Simulation summary

GaAs (F-43m), recoiling As atom, bonded to 4 Ga, 144-atom cell at 0 K, kicked along [0.32 -0.48 1], 26° from pointing at a bonded neighbour, on a line that passes 1.1 Å from the Ga atom 2.2 Å ahead by r2SCAN molecular dynamics → greatest kinetic energy of any other atom (after a recoil of 17.2 eV) 6.9 eV
disilicon dinitride oxide (Si$_2$N$_2$O), struck O lattice atom, sinoite structure, axes c < b < a, bonded to 2 Si, 200-atom cell at 0 K, kicked along [-0.25 0.08 -1], 75° from pointing at a bonded neighbour, on a line that passes 0.5 Å from the Si atom 4.8 Å ahead by r2SCAN molecular dynamics → greatest kinetic energy of any other atom (after a recoil of 9.95 eV) 0.6 eV, greatest kinetic energy of any other atom (after a recoil of 10.9 eV) 0.4 eV, greatest kinetic energy of any other atom (after a recoil of 11.9 eV) 0.5 eV
silica (SiO$_2$), struck Si lattice atom, α-quartz structure, bonded to 4 O, 180-atom cell at 0 K, kicked along [-0.76 1 -0.24 0.7], 9° from pointing at a bonded neighbour, on a line that passes 0.2 Å from the O atom 1.6 Å ahead by r2SCAN molecular dynamics → greatest kinetic energy of any other atom (after a recoil of 11.9 eV) 5.6 eV, greatest kinetic energy of any other atom (after a recoil of 14.3 eV) 6.9 eV, greatest kinetic energy of any other atom (after a recoil of 17.2 eV) 8.6 eV, greatest kinetic energy of any other atom (after a recoil of 20.6 eV) 10.7 eV, greatest kinetic energy of any other atom (after a recoil of 24.8 eV) 13.3 eV, greatest kinetic energy of any other atom (after a recoil of 27.1 eV) 14.7 eV
alumina (Al$_2$O$_3$), struck Al lattice atom, corundum structure, bonded to 6 O, 190-atom cell at 0 K, kicked about 3° off [10-10], 37° from pointing at a bonded neighbour, on a line that passes 0.6 Å from the Al atom 2.7 Å ahead by r2SCAN molecular dynamics → greatest kinetic energy of any other atom (after a recoil of 42.8 eV) 13.5 eV, greatest kinetic energy of any other atom (after a recoil of 51.4 eV) 17.9 eV, greatest kinetic energy of any other atom (after a recoil of 61.6 eV) 23.4 eV, greatest kinetic energy of any other atom (after a recoil of 74 eV) 30.1 eV, greatest kinetic energy of any other atom (after a recoil of 81 eV) 33.8 eV, greatest kinetic energy of any other atom (after a recoil of 88.7 eV) 37.7 eV
SiGe (F$\bar{4}$3m), struck Ge lattice atom, bonded to 4 Si, 144-atom cell at 0 K, kicked about 3° off [111], 68° from pointing at a bonded neighbour, on a line that passes 2.1 Å from the Si atom 4.1 Å ahead by r2SCAN molecular dynamics → greatest kinetic energy of any other atom (after a recoil of 6.91 eV) 1.8 eV, greatest kinetic energy of any other atom (after a recoil of 8.29 eV) 2.6 eV, greatest kinetic energy of any other atom (after a recoil of 9.95 eV) 3.2 eV, greatest kinetic energy of any other atom (after a recoil of 11.9 eV) 0.5 eV, greatest kinetic energy of any other atom (after a recoil of 13.1 eV) 0.6 eV, greatest kinetic energy of any other atom (after a recoil of 14.3 eV) 0.9 eV
silicon nitride (Si$_3$N$_4$), struck Si lattice atom, β-Si3N4 structure, bonded to 4 N, 182-atom cell at 0 K, kicked about 3° off the line of one of its bonds, away from that neighbour, 68° from pointing at a bonded neighbour, 87° from the c axis, on a line that passes 1.4 Å from the N atom 4.8 Å ahead by r2SCAN molecular dynamics → greatest kinetic energy of any other atom (after a recoil of 11.9 eV) 2.4 eV, greatest kinetic energy of any other atom (after a recoil of 14.3 eV) 2.5 eV, greatest kinetic energy of any other atom (after a recoil of 17.2 eV) 3.4 eV, greatest kinetic energy of any other atom (after a recoil of 20.6 eV) 5.7 eV, greatest kinetic energy of any other atom (after a recoil of 24.8 eV) 6.4 eV, greatest kinetic energy of any other atom (after a recoil of 29.7 eV) 4.8 eV
aluminum nitride (AlN) (P6$_3$mc), struck N lattice atom, wurtzite structure, bonded to 4 Al, 192-atom cell at 0 K, kicked about 3° off the line of one of its bonds, away from that neighbour, 68° from pointing at a bonded neighbour, 106° from the c axis, on a line that passes 1.4 Å from the N atom 4.1 Å ahead by r2SCAN molecular dynamics → greatest kinetic energy of any other atom (after a recoil of 11.9 eV) 0.9 eV, greatest kinetic energy of any other atom (after a recoil of 14.3 eV) 0.7 eV, greatest kinetic energy of any other atom (after a recoil of 17.2 eV) 1.2 eV, greatest kinetic energy of any other atom (after a recoil of 20.6 eV) 5.2 eV, greatest kinetic energy of any other atom (after a recoil of 22.6 eV) 1.0 eV, greatest kinetic energy of any other atom (after a recoil of 24.8 eV) 1.8 eV
silicon (Si) (Fd$\bar{3}$m), struck Si lattice atom, bonded to 4 Si, 144-atom cell at 0 K, kicked about 3° off [111], 3° from pointing at a bonded neighbour, on a line that passes 0.1 Å from the Si atom 2.4 Å ahead by r2SCAN molecular dynamics → greatest kinetic energy of any other atom (after a recoil of 6.91 eV) 4.3 eV, greatest kinetic energy of any other atom (after a recoil of 8.29 eV) 5.3 eV, greatest kinetic energy of any other atom (after a recoil of 9.95 eV) 6.6 eV, greatest kinetic energy of any other atom (after a recoil of 11.9 eV) 8.2 eV, greatest kinetic energy of any other atom (after a recoil of 13.1 eV) 9.2 eV, greatest kinetic energy of any other atom (after a recoil of 14.3 eV) 10.2 eV